First-principles data

compound; symmetry; case; functional; remark; result
In4GaAs3Sb2; No. 160; at 6 GPa; hybrid DFT (HSE06); -; theoretical band gap 0.0 eV
Mg3Se2Te; Imm2; -; PET-MAD-S 1.6 (machine-learned potential); -; ΔEf -1.3 eV/atom
AlSbO4; No. 63; -; DFT-PBEsol; -; lowest zone-center optical phonon frequency (negative if imaginary) 65.69 1/cm
ZrGe2CuN; No. 123; -; DFT (r2SCAN); without LO-TO splitting; highest optical phonon frequency at Γ 578 1/cm
Ba3Al2; No. 164; on the lattice of Ba3Mg2; DFT (r2SCAN); -; theoretical band gap 0.0 eV
Hg5SSe3Te; No. 160; -; DFT-PBEsol; -; "isotropic shear modulus μ (Hill approximation) 14.02 GPa; E_VRH 38.46 GPa; C11 73.54 GPa; C12 40.05 GPa; C13 35.56 GPa; C33 81.01 GPa"
Cu4SnPbSe6; No. 8; -; DFT (r2SCAN); without LO-TO splitting; highest optical phonon frequency at Γ 216 1/cm
WPt2Cu; No. 123; -; PET-OMat-S (machine-learned potential); -; "isotropic shear modulus μ (Hill approximation) 87.89 GPa; E_VRH 231.7 GPa; C11 372.0 GPa; C12 107.9 GPa; C13 176.2 GPa; C33 256.1 GPa"
NiCu2; No. 139; on the lattice of NiAu2; EAM (force field); without LO-TO splitting; highest optical phonon frequency at Γ 171 1/cm
BaScGeF; P4/nmm; +2% biaxial strain in the (110) plane, other dimensions held; SevenNet-0 (machine-learned potential); -; "E(ε) − E(0) 7.374 meV/atom; half-trace of the in-plane stress tensor (compression negative) 2.234 GPa"
GeSSe; No. 164; on the lattice of HfSSe; hybrid DFT (HSE06); -; theoretical minimum direct energy gap 1.205 eV
Cs5CuO2Te; No. 123; -; GAM; doubtful; direction-averaged hole mass mh (harmonic mean) 2.498 mₑ
Pb3SSe2; No. 164; -; DFT (r2SCAN); -; ΔEf -0.7 eV/atom
CsYO2; R-3m; -; DFT-PBEsol; -; "lowest zone-center optical phonon frequency (negative if imaginary) 54.63 1/cm; average high-frequency dielectric constant 4.161; κl,avg (300 K) 5.846 W/(m K); κL (⊥ c, 300 K) 6.928 W/(m K); c-axis component of the lattice thermal conductivity tensor at 300 K 3.683 W/(m K); lattice thermal conductivity (κxx + κyy + κzz)/3 at 300 K with one isotope per element 5.847 W/(m K)"
CH4; I-43m; at 0.5 GPa; r2SCAN+D3(BJ); doubtful: two programs disagree under rVV10; lowest zone-center optical phonon frequency (negative if imaginary) 217.9 1/cm
InGaAl2Sb4; Cm; -; DFT (r2SCAN); -; average distance from the Sb site to its 4 nearest neighbors 2.712 Å